DFT-PBEsol gives monoclinic P2 Sr1 Zn2 [C2/m, #12] a highest Γ-point phonon frequency of the simulation cell of 311.7 cm^-1. MACE-MPA-0 (machine-learned potential) predicts that In3AlP4 [Pmm2] has a formation enthalpy of -0.32 eV per atom. DFT-PBEsol gives BaSrCd4P4 [C2/m] a directional harmonic mean hole mass ⟨1/mh*⟩⁻¹ of 0.162 m_0, a VRH shear modulus G of 35.59 GPa, a polycrystalline Young's modulus (Hill) of 88.96 GPa, a highest Γ-point phonon frequency of the simulation cell of 282.7 cm^-1, a formation energy referenced to the P-3m1 phases of BaCd2P2 and SrCd2P2 of 4.668 meV atom⁻¹ and an isotropic Poisson ratio (VRH) of 0.250. DFT-r2SCAN predicts that the (11-20) surface of Cd2SSe [P3m1] (8.4 Å film) has an EA of 4.11 eV. DFT-PBEsol predicts that the (11-20) face of trigonal Bi2 Ni1 Pd1 [P-3m1, #164] (thickness t = 6.4 Å) has a surface energy of 1.05 J m-2. DFT-PBEsol gives a film, in (0001) orientation, of In3 Ni2 (~10 Å thick) a work function φ of 4.17 eV. r2SCAN+rVV10 gives an isolated sheet of monoclinic S1 Sb4 Se1 Te4 [Pm, #6] (thickness of 2 layers) (remark: doubtful) an EA of 4.29 eV. DFT-r2SCAN gives a substitutional sulfur impurity at the nitrogen site (S_N) in orthorhombic C1 N1 Nb2 [Imm2, #44] (substitution level 1/8) a substitution energy E_sub of 0.93 eV. PBE+D3(BJ) predicts that a sheet of CuSnO2 [P4mm] (2 layers) has a cleavage energy of 0.39 J m-2. PW91 predicts that rhombohedral Al3 In1 O6 [R3, #146] has a calculated VBM–CBM gap of 3.54 eV. MACE-MPA-0 (machine-learned potential) gives a neutral vacant gold site (Va_Au) in pyrite-type gold diantimonide (gold-rich, 24 atoms/cell) a ΔEf of 1.50 eV. DFT (LDA) gives Zr2GeSi3N8 [Pm] a calculated VBM–CBM gap of 1.88 eV. EAM (force field) gives the (1 1 1) face of cubic Al2 Pd1 [Fm-3m, #225] (thickness t = 10.3 Å) a surface energy of 0.91 J m-2. DFT-PBEsol predicts that ZrTiSi4 [Amm2] has a mean atomic volume of 15.1 A^3/atom. DFT-PBE gives the (0 1 0) face of monoclinic Al3 N4 Y1 [Cm, #8] (thickness t = 8.2 Å) an ionisation energy of 4.31 eV. DFT (LDA) gives a substitutional phosphorus impurity at the oxygen site (P_O) in rhombohedral Ca1 O2 Sr1 [R-3m, #166] (substitution level 1/14) a substitution energy E_sub of 7.34 eV.